First-principles data

Task: estimate the r2SCAN result for the F_O defect in low quartz (SiO2) (q = -1).
Answer: net Bader charge of one silicon atom located 1.2 Å from the centre of the defect 2.87 e, net Bader charge of one silicon atom located 2.0 Å from the centre of the defect 2.08 e, net Bader charge of one oxygen atom located 2.2 Å from the centre of the defect -1.61 e, net Bader charge of one oxygen atom located 2.4 Å from the centre of the defect -1.61 e, net Bader charge of one oxygen atom located 2.6 Å from the centre of the defect -1.62 e and net Bader charge of one oxygen atom located 2.9 Å from the centre of the defect -1.61 e

Q: What does r2SCAN on r2SCAN+rVV10 geometries give for a surface Si atom (bonded to 3 Si, and to O of the adsorbate; 1.5 Å below the adsorbate-free surface's top heavy atom) beside reacted acetone (turned into C3H7O (with H from the slab, on Si)) on (OH + H)/Si(100)-(2×1) (one pair per dimer, all OH on one side of the row) (coverage 0.85 × 10¹⁴ cm⁻²) (remark: other products may be lower)?
A: The Bader effective charge of silicon in the ground state is 0.96 e and the Q_Bader of Si (final state, incl. core-hole charge) is -0.23 e.

Task: estimate the r2SCAN result for the Si_C-V_C associate in 4H-SiC (4H polytype, charge +2, on the C site with 4 Si at 1.89 Å, atom: Si with 3 C at 1.81 Å, 2.2 Å from the defect) (remark: leaves out electrons in basins with no nucleus).
Answer: ground-state partial charge on silicon from Bader analysis 2.52 e and change in Si Bader charge relative to the perfect crystal -0.22 e

Q: What does r2SCAN on r2SCAN+rVV10 geometries give for a surface Si atom (bonded to 3 N, and to O of the adsorbate; 1.9 Å below the adsorbate-free surface's top heavy atom) beside adsorbed atomic O on amorphous Si3N4 slab terminated by NH2 (4.3 nm⁻²) and NH (4.3 nm⁻²) (coverage 0.86 × 10¹⁴ cm⁻²) (remark: one small patch, and a learned potential made the glass; the surface is metastable, as it has a lower form; a bond of the surface opens)?
A: The Bader effective charge of silicon in the ground state is 3.08 e and the Q_Bader of Si (final state, incl. core-hole charge) is 3.04 e.